First-principles data

crystal; symmetry; system; method; remark; result
GaNi2W; P4/mmm; -; MACE-MPA-0 (machine-learned potential); without LO-TO splitting; highest optical phonon frequency at Γ 213 cm^-1
Cu4Co5; I4/mmm; -; WC; -; "density of electronic states g(E) within roughly 0.2 eV on either side of the Fermi level 1.086 states/eV per atom; spin polarisation of the electronic states near the Fermi level -71.03 %; highest spin magnetic moment among all atomic sites 1.703 μ_B"
BiAlMg2O6; R3; ε_biax = +1.6% in the (0001) plane, all other strains zero; PBEsol; doubtful; hole effective mass (harmonic mean over directions) 2.191 m_0
SnInCu; I-4m2; -; r2SCAN; -; "density of electronic states g(E) within roughly 0.4 eV on either side of the Fermi level 0.321 states/eV per atom; configurational energy (P42/mmc ordering taken as zero) -7.717 meV atom⁻¹"
Ni8Pd2CoMn; P-1; -; PBEsol+DMFT; -; "largest paramagnetic-state d-shell local moment at long times 3.750 μ_B; highest instantaneous on-site magnetic moment of the d electrons 3.870 μ_B"
HgMgS2; Cm; ε_biax = +2% in the (001) plane; r2SCAN; -; atomic volume 25 Å³/atom
Ga3CoSc3Ge2; P-62m; under uniaxial strain of +0.75% in the [1-100] direction; r2SCAN; -; strain averaged over the two transverse directions -0.165 %
HfCu2BeTe4; I-4; -; PET-MAD-S 1.6 (machine-learned potential); without LO-TO splitting; highest optical phonon frequency at Γ 387 cm^-1
AsTe; Fm-3m; -; v2-sregTM; -; "density of electronic states g(E) within roughly 0.2 eV on either side of the Fermi level 0.511 states/eV per atom; mean Fermi speed 15.26 10⁵ m/s"
Sr3NiO4; Pm-3m; -; MACE-MPA-0 (machine-learned potential); not the ground state; bulk modulus K 86 GPa
NbCs2Br2I4; I4/mmm; -; vdW-DF3-opt2; -; atomic volume 39 Å³/atom
NaHg2GaSe3S; Cm; -; PBEsol; -; hole effective mass (harmonic mean over directions) 0.175 m_0
Al3Y2Si2; C2/m; ε_biax = -3.6% in the (100) plane; r2SCAN+SOC; -; density of electronic states g(E) within roughly 0.2 eV on either side of the Fermi level 0.279 states/eV per atom
AuV; P4/mmm; -; PET-OMat-S (machine-learned potential); not the ground state; atomic volume 16 Å³/atom
Al2CuRh; P4/mmm; -; RPA@PBEsol; doubtful: it includes the strain energy of another functional's geometry; E_form -0.7 eV/atom
Sc6S2Se2Te5; C2/m; at 1 GPa; HSE06+D3; -; computed bandgap energy 1.1 eV
NiPd4Co3; Pmm2; -; PET-OMat-S (machine-learned potential); without LO-TO splitting; highest optical phonon frequency at Γ 231 cm^-1
TiScGeN; P-3m1; -; PET-MAD-S 1.6 (machine-learned potential); -; E_form -1.4 eV/atom
FeNaRb2Br6; Fm-3m; with the lattice vectors of Cs2NaFeBr6; PBEsol+SOC; -; "highest spin magnetic moment among all atomic sites 3.768 μ_B; maximum absolute m_orb over all atomic sites 0.066 μ_B"
CrIrTe; Cmcm; at 6 GPa; HSE06+D3(BJ); -; atomic volume 17 Å³/atom
cubic double perovskite barium yttrium niobate; -; ε_biax = +1.6% in the (001) plane; PBEsol; -; "E_strained − E_unstrained 7.143 meV atom⁻¹; average in-plane normal stress (+ tensile, − compressive) 4.920 GPa"
VF3 (vanadium trifluoride); Pm-3m; -; MACE-MPA-0 (machine-learned potential); -; bulk modulus K 120 GPa
Sr2Zn4Ga3Sn; P-4m2; -2.4% biaxial strain in the (110) plane; optPBE-vdW; -; density of electronic states g(E) within roughly 0.2 eV on either side of the Fermi level 0.358 states/eV per atom
Ba3GeS4; P4/mmm; -; PBEsol; -; E_form -1.5 eV/atom